At the HSE06 level, In on Hf's site near the interface of amorphous HfO2 on amorphous In3GaZn2O8 (2.1 Å into the amorphous HfO2 from interface 1, at a site bonded to 8 O) (remark: one site in one model; involves a charge at which the stack's own anions bond to each other; this method missed its lab check) shows a U_eff = E(q+1) + E(q−1) − 2E(q) at q = 0 of -0.54 eV.

According to r2SCAN, interstitial O near the interface of Al2O3 on GaN(0001) (0.0 Å into the GaN from interface 2, the N face, (000-1), of GaN against Al2O3, bonded to 3 Ga at charge +2, bonded to 3 Al at charge -2) (remark: one site in one model; includes a wider rearrangement of the stack; the defect moves or rebonds away from this site; not converged with the cell's size; its depth differs with its charge; the same calculation in HSE06 missed its lab check) has a U_eff = E(q+1) + E(q−1) − 2E(q) at q = 0 of 1.14 eV.

According to TASK, an As vacancy near the interface of HfO2 on In-terminated InAs(001) (8.1 Å into the InAs from interface 1, the upper cation-terminated (001) face of InAs against HfO2, at a site bonded to 4 In) (remark: one site in one model; the same calculation in HSE06 missed its lab check) has a U_eff = E(q+1) + E(q−1) − 2E(q) at q = +2 of -0.66 eV, a U_eff = E(q+1) + E(q−1) − 2E(q) at q = +1 of 1.22 eV, a U_eff = E(q+1) + E(q−1) − 2E(q) at q = 0 of -0.25 eV and a U_eff = E(q+1) + E(q−1) − 2E(q) at q = -1 of 0.92 eV.

According to TASK, oxygen interstitial near the interface between monoclinic HfO2(001) and amorphous SiO2 (on the a-SiO2 side, 5.5 Å from interface 1, bonds: 1 O at charge +2, 2 Si at charge -2) (remark: one site in one model; includes a wider rearrangement of the stack; the defect moves or rebonds away from this site; its depth differs with its charge; the same calculation in HSE06 missed its lab check) has a U_eff = E(q+1) + E(q−1) − 2E(q) at q = +1 of -2.17 eV and a U_eff = E(q+1) + E(q−1) − 2E(q) at q = 0 of 2.18 eV.

According to HSE06, the arsenic vacancy near the interface between Al2O3 and In-terminated InAs(001) (8.2 Å into the InAs from interface 2, the lower cation-terminated (001) face of InAs against Al2O3, at a site bonded to 4 In) (remark: one site in one model; includes a wider rearrangement of the stack; a charge may be bound only by the small cell; this method missed its lab check) has a U_eff = E(q+1) + E(q−1) − 2E(q) at q = -2 of 0.09 eV.

At the HISS level, interstitial O in amorphous In-Ga-Zn-O with an In:Ga:Zn atomic ratio of 2:1:2 (at a site where it rests at charge 0 as a peroxide ion, with O bonded to Zn at 1.99 Å, Zn at 2.05 Å, and O bonded to Ga at 2.10 Å, In at 2.24 Å, Zn at 2.25 Å) (remark: a learned potential made the glass; not checked against measurements, and a related check on crystals missed; a single hole may be bound too weakly; one site in one model) shows an effective U parameter (correlation energy) of -1.94 eV.

At the HSE06 level, oxygen vacancy near the a-Y2O3/a-SiO2 interface (distance to interface 1 = 2.7 Å, in a-Y2O3, Y coordination number 4) (remark: one site in one model; not converged with the cell's size; this method missed its lab check) shows a U_eff = E(q+1) + E(q−1) − 2E(q) at q = -1 of 0.62 eV.

At the HISS level, interstitial C near the interface of SiO2 on 4H-SiC(1-100) (1.0 Å into the amorphous SiO2 from interface 2, bonded to 1 C + 3 Si at charge +2, bonded to 1 C + 2 Si at charge -2) (remark: one site in one model; includes a wider rearrangement of the stack; the defect moves or rebonds away from this site; not converged with the cell's size; the same calculation in HSE06 missed its lab check) shows a U_eff = E(q+1) + E(q−1) − 2E(q) at q = 0 of 3.98 eV.

At the HSE06 level, N on O's site near the interface of amorphous Al2O3 on amorphous InGaZn4O7 (0.0 Å into the amorphous Al2O3 from interface 1, at a site bonded to 2 Al + 2 Zn) (remark: one site in one model; includes a wider rearrangement of the stack; not converged with the cell's size; this method missed its lab check) shows a U_eff = E(q+1) + E(q−1) − 2E(q) at q = +1 of 0.22 eV.

At the HSE06 level, interstitial hydrogen near the SiO2-on-Si0.75Ge0.25(110) interface, Si0.75Ge0.25 strained to Si (host a-SiO2, depth from interface 1: 0.4 Å, bonded neighbors: 1 Si at q = +1, 1 Si at q = -1) (remark: one site in one model; its rebonding leaves an atom further out short of a bond; this method missed its lab check) shows a U_eff = E(q+1) + E(q−1) − 2E(q) at q = 0 of -1.05 eV.

According to TASK, a gallium vacancy near the interface of HfO2 with the (0001) surface of GaN (d = 4.2 Å from interface 2 into GaN, (000-1) N-face of GaN abutting HfO2, NN: 4 N) (remark: one site in one model; the defect moves or rebonds away from this site; includes a wider rearrangement of the stack; not converged with the cell's size; the same calculation in HSE06 missed its lab check) has a U_eff = E(q+1) + E(q−1) − 2E(q) at q = +3 of 1.57 eV.

At the HSE06 level, near-interface H interstitial in HfO2/Ge(001) (0.4 Å into the Ge from interface 2, the lower (001) face of Ge against HfO2, bonded to 1 O at charge +1, bonded to 1 O at charge -1) (remark: one site in one model; includes a wider rearrangement of the stack; its rebonding leaves an atom further out short of a bond; the H stays a proton, with its electrons on the stack's own atoms; its depth differs with its charge; this method missed its lab check) shows a U_eff = E(q+1) + E(q−1) − 2E(q) at q = 0 of -3.64 eV.

According to HISS, near-interface H interstitial in Si2N2O/Si(001) (5.6 Å from interface 1 into the Si, q = +1: bonded to 2 Si, q = -1: bonded to 1 Si) (remark: one site in one model; its depth differs with its charge; the same calculation in HSE06 missed its lab check) has a U_eff = E(q+1) + E(q−1) − 2E(q) at q = 0 of -0.23 eV.

At the HISS level, a near-interface H_i at the GaAs(110)/HfO2 interface (6.2 Å into the GaAs from interface 2, the lower (110) face of GaAs against HfO2, bonded to 1 As + 1 Ga at charge +1, bonded to 1 Ga at charge -1) (remark: one site in one model; its depth differs with its charge; the same calculation in HSE06 missed its lab check) shows a U_eff = E(q+1) + E(q−1) − 2E(q) at q = 0 of -0.91 eV.

At the HSE06 level, Al-site Zn near the a-Al2O3/a-In3GaZn2O8 interface (distance to interface 1 = 1.3 Å, in a-Al2O3, O coordination number 4) (remark: one site in one model; includes a wider rearrangement of the stack; involves a charge at which the stack's own anions bond to each other; this method missed its lab check) shows a U_eff = E(q+1) + E(q−1) − 2E(q) at q = 0 of -0.48 eV.

At the r2SCAN level, V_Si near the SiO2/Si0.5Ge0.5(001) interface (Si0.5Ge0.5 strain-relaxed) (8.9 angstroms inside the Si0.5Ge0.5 from interface 2, at a site with 2 Ge and 2 Si bonds) (remark: one site in one model; the same calculation in HSE06 missed its lab check) shows a U_eff = E(q+1) + E(q−1) − 2E(q) at q = +1 of 0.32 eV.